First-principles data

Au substituting for Mg (site 1 of 2) in MgS2O7 (P-1) (1 in 4) was studied in HSE, where its unit cell dimension a equals 4.896 Å, its unit-cell parameter b equals 7.173 Å, its c lattice constant equals 8.498 Å, its mean dopant–neighbour distance over the 6 closest atoms equals 2.331 Å and its volume change per atom equals 3.489 %.

Within r²SCAN, an As atom occupying an Al lattice site (As(Al)) in double perovskite Sr₂AlTaO₆ (Fm3̄m, #225) (substituted fraction x = 1/4) is found to have a unit cell dimension a of 7.883 Å, a mean dopant–neighbour distance over the 6 closest atoms of 2.065 Å and a volume change per atom of 3.437 %.

Within r²SCAN, a Bi atom occupying a Ca lattice site (Bi(Ca)) in orthorhombic perovskite CaVO₃ (substituted fraction x = 1/8) is found to have a unit cell dimension a of 5.378 Å, a unit-cell parameter b of 7.558 Å, a c lattice constant of 5.314 Å, a mean dopant–neighbour distance over the 8 closest atoms of 2.481 Å and a volume change per atom of 2.198 %.

Sr3Ag2In9 (C2/m) was studied in r²SCAN, where its unit cell dimension a equals 14.93 Å, its unit-cell parameter b equals 10.74 Å and its c lattice constant equals 4.875 Å.

BeZn₅S₃Se₃ (Cm, #8) was studied in HSE, where its unit cell dimension a equals 16.86 Å, its unit-cell parameter b equals 3.864 Å and its c lattice constant equals 7.741 Å.

Within HSE, Sb₆S₂Te₇ (C2/m, #12) is found to have a unit cell dimension a of 21.81 Å, a unit-cell parameter b of 4.193 Å, a c lattice constant of 14.35 Å, a density of 5.695 g/cc, a mean nearest-neighbour distance of 2.845 Å and a lattice parameter β (conventional cell) of 131.4 degrees.

Within r²SCAN, Ta substituting for V (next to 8 Mo and 6 V) in VMo (Pmmn) (12.5% Ta) is found to have a unit cell dimension a of 3.100 Å, a unit-cell parameter b of 4.405 Å, a c lattice constant of 8.622 Å, a mean dopant–neighbour distance over the 14 closest atoms of 2.872 Å and a volume change per atom of 2.274 %.

A Hf atom occupying a Ca lattice site (Hf(Ca)) in CaIn₃ intermetallic (P6₃/mmc, #194) (substituted fraction x = 1/6) was studied in r²SCAN, where its unit cell dimension a equals 6.676 Å, its c lattice constant equals 5.208 Å, its mean dopant–neighbour distance over the 12 closest atoms equals 3.234 Å and its volume change per atom equals -3.026 %.